Computed values

formula & case & functional & remark & result \\
\hline
hydrogenated amorphous silicon nitride (SiN:H) with 20% H (modelled as Si44N62H26) & reaction Si-H + HF → Si-F + H2 of one molecule with one Si-H bond, at one 1.48 Å bond picked for a low transition state, with the attacked Si bonded to H at 1.48, N at 1.69, N at 1.72 and N at 1.78 Å, and the leaving H to 1 Si & transition-state theory on r2SCAN+rVV10 & not checked against measurements; the glass is a bond-switching model; other bonds change too; no tunnelling or back reaction & base-10 logarithm of the ZPE-inclusive rate prefactor in s⁻¹ at 900 °C 12.3 \\
subsurface H_i in Pd(111) & 1.7 × 10¹⁴ H atoms/cm², most stable position in the 2.15–4.3 Å depth range & r2SCAN+rVV10 on rescaled rev-vdW-DF2 geometries & the same calculation in rev-vdW-DF2 missed its lab check on pure metals & incorporation energy of H with μ_H = ½ E(H2) (gas-phase molecule, negative if exothermic) -0.10 eV; energy difference ΔE with respect to H at the surface adsorption site 0.60 eV \\
m-HfO2 & C_O-N_O pair, charge +2, at a 3-fold site of O, C1 symmetry, local vibrational mode: the only one, mainly a stretch of N-C & PBEsol at r2SCAN's lattice & its lab check passed, but had no case like this & ω_harm 1685 cm-1 \\
a-InGaZnO4 cooled at a rate of 3 × 10¹² K/s & O atom (bonded to 3 In and 1 Zn; 3.18 Å from the defect) at an O vacancy holding one H (charge +1; as H on metal; the missing O was bonded to 1 In, 1 Ga and 1 Zn; nearest metals In at 1.7 Å, Ga at 2.1 Å, Zn at 2.2 Å, Zn at 2.8 Å and Ga at 3.0 Å) & HSE06 on r2SCAN geometries & such values missed their lab check; a learned potential made the glass & ¹⁷O C_Q -1.68 MHz \\